rev-vdW-DF2 predicts that vanadium(IV) sulfide [P3̄m1, no. 164] has a calculated density of 3.815 g cm⁻³, a mean nearest-neighbour distance of 2.343 Å, a length of lattice vector a of 3.166 Å, a c lattice constant of 5.769 Å and a mean bond length at the S site for 3-fold coordination of 2.343 Å. When it is measured, a = 3.22, c = 5.75 Å. DFT-r2SCAN predicts that intermetallic Y₂AuPb [P2₁/m, no. 11] has a calculated density of 9.072 g cm⁻³, a mean nearest-neighbour distance of 3.016 Å, a length of lattice vector a of 6.115 Å, a b-axis lattice constant of 4.465 Å, a c lattice constant of 8.355 Å and a lattice angle β of the conventional cell of 111.0 degrees. DFT-r2SCAN gives Hf3Zr3Ru4Ir2 [Pmma] (2 + 2 superlattice) a calculated density of 12.79 g cm⁻³, a mean nearest-neighbour distance of 2.770 Å, a length of lattice vector a of 4.615 Å, a b-axis lattice constant of 9.615 Å, a c lattice constant of 9.349 Å and a mean bond length at the Hf site for 8-fold coordination of 2.795 Å. DFT-r2SCAN gives LiYbAg2Sb2 [P-3m1] a calculated density of 7.969 g cm⁻³, a mean nearest-neighbour distance of 2.867 Å, a length of lattice vector a of 4.594 Å, a c lattice constant of 7.289 Å and a mean bond length at the Sb site for 10-fold coordination of 3.066 Å. DFT-r2SCAN predicts that hafnium zirconium tungsten silicide (HfZrW₂Si₂) [Fmm2, no. 42] has a calculated density of 11.87 g cm⁻³, a mean nearest-neighbour distance of 2.614 Å, a length of lattice vector a of 5.109 Å, a b-axis lattice constant of 8.973 Å, a c lattice constant of 8.467 Å and a mean bond length at the Zr site for 15-fold coordination of 3.029 Å. r2SCAN+rVV10 gives rubidium thallium fluoride (RbTlF₂) [Pmma, no. 51] (4 + 4 superlattice) a calculated density of 6.322 g cm⁻³, a mean nearest-neighbour distance of 2.574 Å, a length of lattice vector a of 4.020 Å, a b-axis lattice constant of 3.657 Å, a c lattice constant of 23.43 Å and a mean bond length at the Tl site for 5-fold coordination of 2.703 Å. DFT-r2SCAN gives ZrNi₂SiGe [P4/mmm, no. 123] (2 + 2 superlattice) a calculated density of 7.284 g cm⁻³, a mean nearest-neighbour distance of 2.396 Å, a length of lattice vector a of 3.791 Å, a c lattice constant of 9.814 Å, a mean bond length at the Si site for 5-fold coordination of 2.262 Å and a mean bond length at the Ge site for 5-fold coordination of 2.336 Å. DFT-PBEsol predicts that aluminum gallium nitride (AlGaN₂) [P4̄m2, no. 115] (2 + 2 superlattice) has a calculated density of 4.743 g cm⁻³, a mean nearest-neighbour distance of 1.914 Å, a length of lattice vector a of 3.141 Å, a c lattice constant of 8.851 Å, a mean bond length at the Ga site for 4-fold coordination of 1.943 Å and a mean bond length at the Al site for 4-fold coordination of 1.899 Å. DFT-r2SCAN gives intermetallic In₂Cu₅Ir₅ [P2/c, no. 13] (2 + 2 superlattice) a calculated density of 14.37 g cm⁻³, a mean nearest-neighbour distance of 2.588 Å, a length of lattice vector a of 13.21 Å, a b-axis lattice constant of 5.490 Å, a c lattice constant of 4.807 Å and a lattice angle β of the conventional cell of 90.10 degrees. DFT-HSE06 gives 4H-GeC [P63mc] a calculated density of 5.943 g cm⁻³, a mean nearest-neighbour distance of 1.971 Å, a length of lattice vector a of 3.218 Å, a c lattice constant of 10.55 Å and a mean bond length at the Ge site for 4-fold coordination of 1.973 Å. DFT-HSE06 predicts that Mg₃ZnSe₂S₂ [Cmm2, no. 35] (1 + 1 superlattice) has a calculated density of 3.165 g cm⁻³, a mean nearest-neighbour distance of 2.438 Å, a length of lattice vector a of 8.103 Å, a b-axis lattice constant of 8.136 Å, a c lattice constant of 5.736 Å and a mean bond length at the S site for 4-fold coordination of 2.444 Å. DFT-HSE06 predicts that aluminum gallium telluride (AlGaTe₃) [Pmm2, no. 25] (2 + 2 superlattice) has a calculated density of 4.437 g cm⁻³, a mean nearest-neighbour distance of 2.602 Å, a length of lattice vector a of 7.746 Å, a b-axis lattice constant of 7.746 Å, a c lattice constant of 11.96 Å and a mean bond length at the Al site for 4-fold coordination of 2.640 Å.